Calculated properties

MACE-MPA-0 (machine-learned potential) gives Sr2LuIn3O8 (space group R-3m) a formation energy of -2.47 eV/atom.